## monoclinic W₂Ta₂S₇Se (Cm, #8), freestanding sheet, 2 layers
LDA results
remark: doubtful
EA: 5.94 eV

## double perovskite WNiCa₂O₆(010) surface, 8.3 Å film
GGA-PBEsol results
EA: 4.71 eV

## Ag2MnCr2S6 (C2/m), (110) surface, 10.1 Å film
WC results
EA: 4.80 eV

## rhombohedral Rb₄SSe(112̄0) surface (R3̄m, #166), 5.5 Å film
PBEsol+D3(BJ) results
EA: 1.50 eV

## monoclinic Pb₄STe₃(100) surface (C2/m, #12), 21.8 Å film
r²SCAN results
EA: 4.19 eV

## monoclinic HgMgS₂(010) surface (Cm, #8), 10.3 Å film
r²SCAN results
EA: 4.20 eV

## monoclinic Zn₄SSe₃(010) surface (Cm, #8), 5.9 Å film
HSE06 results
EA: 3.32 eV

## tetragonal SrH₄N₂(001) surface (I4₁/amd, #141), 13.6 Å film
WC results
EA: 1.86 eV

## CaZnSi (P63/mmc), (11-20) surface, 10.4 Å film
r²SCAN+rVV10 results
EA: 3.78 eV

## NiYb₂BaO₅, film with its surfaces parallel to the (100) planes, about 7 Å thick, with Co for the outermost Ni
GGA-PBEsol results
remark: doubtful; 4f levels left out
EA: 2.29 eV

## cubic MnKRbF₆(110) surface (F4̄3m, #216), 8.8 Å film
GGA-PBEsol results
EA: 4.83 eV

## Bi₂NiF₈, Hf incorporated on the Bi sublattice in a sheet, 1 in 6
HSE06 results
remark: not the ground state
EA: 3.74 eV

## orthorhombic CuSbTe(110) surface (Pnma, #62), 8.2 Å film
LDA results
EA: 4.46 eV

## rhombohedral Zn₂Cd₂KAs₃(112̄0) surface (R3̄m, #166), 10.5 Å film
HSE06 results
EA: 3.48 eV

## In2MnNiO6 (P21/c), (010) surface, 8.0 Å film
vdW-DF2 results
EA: 5.76 eV

## NiSrF₄, film with its surfaces parallel to the (010) planes, about 7 Å thick (on the ordered crystal's own axes), with H for the outermost F
vdW-DF-cx results
EA: 4.70 eV

## gamma′-GaSe, freestanding sheet, 2 layers
r²SCAN+rVV10 results
EA: 3.80 eV
observed: GaSe (phase not stated): electron affinity 3.35 eV

## monoclinic PtSrBaO₃(100) surface (C2/m, #12), 6.5 Å film
HSE06 results
EA: 0.98 eV

## Sr2OsH6 (Fm-3m), (110) surface, 8.0 Å film
TASK results
EA: 0.49 eV

## orthorhombic SnSi₃(010) surface (Imm2, #44), 13.2 Å film, hydrogen-capped
r²SCAN results
EA: 3.89 eV

## Sc₂O₂ClBr, Te incorporated on the Br sublattice in a sheet, 1 in 4
MS-PBEl results
remark: doubtful
EA: 5.88 eV

## rhombohedral TlLaSSe(112̄0) surface (R3m, #160), 8.6 Å film
GGA-PBEsol results
EA: 2.55 eV

## MgSb₂F₈, freestanding sheet
GGA-PBEsol results
EA: 1.62 eV

## CaPb4S5 (Immm), (001) surface, 10.4 Å film
LDA results
EA: 4.07 eV